Simulation summary

| Formula | Symmetry | Case | Method | Electron effective mass [m_e] |
|---|---|---|---|---|
| Cu4Zn2SiGeS8 | C2, No. 5 | - | DFT (PBEsol) | 0.20 |
| SrIn2O4 | Ama2, No. 40 | (001) in-plane biaxial strain of -0.75% | DFT (PBEsol) | 0.30 |
| cubic BaZrO3 | Pm-3m, No. 221 | (110) in-plane biaxial strain of -2% | TM | 0.49 |
| Na2BeGeSb2 | P3m1, No. 156 | - | AK13 | 0.82 |